Computed values

Task: estimate the r2SCAN result for the (013) surface of HfNiSi (Pnma) (no spin).
Answer: specific surface energy 2.3 J/m²

Task: estimate the r2SCAN result for a (102)-oriented surface of NbV5Au2 (P-4m2).
Answer: specific surface energy 2.3 J/m²

Q: What does r2SCAN give for the (0001) surface of CoTiN2 (P3m1)?
A: The specific surface energy is 1.6 J/m².

Task: estimate the r2SCAN result for a (10-17)-oriented surface of AgScO2 (R-3m) (remark: perhaps lowered by a distortion).
Answer: specific surface energy 1.0 J/m²

Q: What does r2SCAN give for the (001) surface of LiAl(SeO4)2 (C2)?
A: The specific surface energy is 0.4 J/m².

Task: estimate the r2SCAN result for a (106)-oriented surface of Sr2MgMn2P2O2 (I-4m2).
Answer: specific surface energy 1.1 J/m²

Task: estimate the r2SCAN+rVV10 result for a (01-13)-oriented surface of As2Te3 (P31).
Answer: specific surface energy 0.3 J/m²

Task: estimate the r2SCAN result for a (100)-oriented surface of MnFe5 (F-43m).
Answer: specific surface energy 2.3 J/m²

Q: What does r2SCAN give for a (01-12)-oriented surface of Na2CoAlO4 (R-3m) (without spin polarization)?
A: The specific surface energy is 1.4 J/m².

Q: What does r2SCAN give for the (100) surface of Sr2RhO5 (P21/c)?
A: The specific surface energy is 0.6 J/m².

Q: What does r2SCAN+rVV10 give for a (110)-oriented surface of Hf4MnCo3 (Im-3m)?
A: The specific surface energy is 2.4 J/m².

Q: What does r2SCAN give for a (01-14)-oriented surface of La6Gd2O11 (P-3m1)?
A: The specific surface energy is 0.8 J/m².